Compound	Symmetry	Method	Result
NaSrRuO4	I4mm	r²SCAN	nearest-neighbour Ru–O distance 1.88 Å; nearest-neighbour Na–O distance 2.39 Å; nearest-neighbour Sr–O distance 2.39 Å
Ca2NiPt4Si3	P-4m2	r²SCAN	nearest-neighbour Pt–Si distance 2.34 Å; nearest-neighbour Ni–Pt distance 2.47 Å; nearest-neighbour Ca–Pt distance 3.12 Å
HfTiCuAu	P4mm	r²SCAN	nearest-neighbour Cu–Au distance 2.74 Å; nearest-neighbour Ti–Au distance 2.74 Å; nearest-neighbour Hf–Cu distance 2.76 Å
NiPdGe	#189	r²SCAN	nearest-neighbour Ni–Ge distance 2.37 Å; nearest-neighbour Pd–Ge distance 2.51 Å
Rb3UPu2Se6	#12	r2SCAN+rVV10	nearest-neighbour U–Se distance 2.94 Å; nearest-neighbour Pu–Se distance 2.95 Å; nearest-neighbour Rb–Se distance 3.43 Å
Sc3Ag4Al4	Immm	r²SCAN	nearest-neighbour Ag–Al distance 2.58 Å; nearest-neighbour Sc–Ag distance 3.03 Å; nearest-neighbour Sc–Al distance 3.04 Å
MnFe2	#63	r²SCAN	shortest Fe–Fe distance 2.53 Å; shortest Mn–Mn distance 2.60 Å
C11H7ClFN3O	P-1	r2SCAN+rVV10	shortest C–C distance 1.38 Å; nearest-neighbour C–Cl distance 1.73 Å
BaSr5Po6	C2/m	r2SCAN+rVV10	nearest-neighbour Sr–Po distance 3.37 Å; nearest-neighbour Ba–Po distance 3.50 Å
Pd6ZnAs	#123	r²SCAN	nearest-neighbour Pd–As distance 2.74 Å; shortest Pd–Pd distance 2.74 Å; nearest-neighbour Pd–Zn distance 2.74 Å
NpAmO3	#62	r2SCAN+U	nearest-neighbour Np–O distance 2.26 Å; nearest-neighbour Am–O distance 2.42 Å
LaNiGa11	#12	r²SCAN	shortest Ga–Ga distance 2.57 Å; nearest-neighbour Ni–Ga distance 2.57 Å; nearest-neighbour La–Ga distance 3.29 Å
GdO(IO3)	#29	r2SCAN+rVV10	nearest-neighbour I–O distance 1.82 Å; nearest-neighbour Gd–O distance 2.24 Å
SrRhSn5	#123	r²SCAN	nearest-neighbour Rh–Sn distance 2.80 Å; nearest-neighbour Sr–Sn distance 3.35 Å
AcNpO4	C2/c	r2SCAN+U	nearest-neighbour Np–O distance 2.05 Å; nearest-neighbour Ac–O distance 2.55 Å
ordered Rb0.5Na3.5CoO3	#12	r²SCAN	nearest-neighbour Co–O distance 1.81 Å; nearest-neighbour Na–O distance 2.23 Å; nearest-neighbour Rb–Na distance 3.09 Å
RbK4CuO2Se	#123	r2SCAN+rVV10	nearest-neighbour Cu–O distance 1.78 Å; nearest-neighbour K–O distance 2.64 Å; nearest-neighbour Rb–O distance 2.73 Å; nearest-neighbour K–Se distance 3.50 Å
Y2RuPt	P4/mmm	r²SCAN	nearest-neighbour Y–Pt distance 2.98 Å; nearest-neighbour Y–Ru distance 2.98 Å
CsYSeS	P63mc	r2SCAN+rVV10	nearest-neighbour Y–S distance 2.78 Å; nearest-neighbour Y–Se distance 2.87 Å; nearest-neighbour Cs–S distance 3.48 Å
CuSbO3F	P-1	r²SCAN	nearest-neighbour Cu–O distance 1.84 Å; nearest-neighbour Sb–O distance 1.86 Å; nearest-neighbour Cu–F distance 2.00 Å
KAcSnBr6	#102	r2SCAN+rVV10	nearest-neighbour Sn–Br distance 2.95 Å; nearest-neighbour Ac–Br distance 3.03 Å; nearest-neighbour K–Br distance 3.16 Å
lammerite (Cu3(AsO4)2)	#14	r²SCAN	nearest-neighbour As–O distance 1.67 Å; nearest-neighbour Cu–O distance 1.90 Å
TaCrPd6	#123	r²SCAN	shortest Pd–Pd distance 2.74 Å; nearest-neighbour Ta–Pd distance 2.74 Å; nearest-neighbour Cr–Pd distance 2.77 Å
La2AgZn7	#115	r²SCAN	shortest Zn–Zn distance 2.45 Å; nearest-neighbour Ag–Zn distance 2.58 Å; nearest-neighbour La–Zn distance 3.32 Å
TaTe2Cl6	#2	r2SCAN+rVV10	nearest-neighbour Ta–Cl distance 2.32 Å; shortest Te–Te distance 2.70 Å
RbSrBr2Cl	Cmcm	r2SCAN+rVV10	nearest-neighbour Sr–Cl distance 2.86 Å; nearest-neighbour Sr–Br distance 3.05 Å; nearest-neighbour Rb–Cl distance 3.27 Å
RhCu2Zn6	C2/m	r²SCAN	shortest Zn–Zn distance 2.58 Å; nearest-neighbour Cu–Zn distance 2.59 Å; nearest-neighbour Rh–Zn distance 2.59 Å
ordered Hf0.5Zr0.5Pd3	#194	r²SCAN	shortest Pd–Pd distance 2.77 Å; nearest-neighbour Hf–Pd distance 2.82 Å; nearest-neighbour Zr–Pd distance 2.82 Å
YScAu4Al2	#166	r²SCAN	nearest-neighbour Sc–Au distance 2.74 Å; nearest-neighbour Au–Al distance 2.76 Å; nearest-neighbour Y–Au distance 2.99 Å
V5W2Fe	#139	r²SCAN	nearest-neighbour V–Fe distance 2.59 Å; shortest V–V distance 2.59 Å; nearest-neighbour V–W distance 2.62 Å
Sb2S3	R-3m	r2SCAN+rVV10	nearest-neighbour Sb–S distance 2.66 Å
NaMoO2(AsO4)	#29	r²SCAN	nearest-neighbour As–O distance 1.66 Å; nearest-neighbour Mo–O distance 1.71 Å; nearest-neighbour Na–O distance 2.31 Å